- TiSi, (010) surface slab, around 9 angstroms thick, outermost silicon swapped out for copper: DFT (PBE) mean NN distance 2.469 Å, vertical height h between the lowest and highest atoms 7.526 Å, first-neighbor distance from a substitutional site to the film's host atoms 2.417 Å
- orthorhombic HfTaSi (010) surface in #46, 12.6 Å thin film: rev-vdW-DF2 vacuum work function 3.76 eV
- rhombohedral CoSi2 in #166, point defect Si_i (q = 0), (111)-oriented, in-plane biaxial strain of -2.25%, supercell size 24 atoms: revPBE DOS within ~0.4 eV of EF 0.216 states/eV per atom
- rhombohedral Bi2Se3, nanosheet, layer number N = 1: SevenNet-l3i5+D3(BJ) (machine-learned potential) energy of cleavage 0.39 J m⁻²
- monoclinic YTaO4 (001) surface in #4, 16.1 Å thin film: MACE-MPA-0+D3(BJ) (machine-learned potential) surface energy σ 2.12 J m⁻²
- rhombohedral ordered In0.5Al1.5O3 in #146, point defect V_In (q = 0), 40 atoms per supercell: DFT (PBEsol) average outward displacement of the defect's nearest neighbors 0.083 Å, largest displacement of a host atom 0.244 Å
- orthorhombic HfSiSe in #59, point defect Se_Hf (q = 0), (100)-oriented, in-plane biaxial strain of -1%, supercell size 24 atoms: DFT (PBEsol) average outward displacement of the defect's nearest neighbors 0.076 Å, largest displacement of a host atom 0.174 Å
- monoclinic ordered ReSi0.5Ge0.5 (001) surface in #4, 9.7 Å thin film: r2SCAN meta-GGA vacuum work function 4.71 eV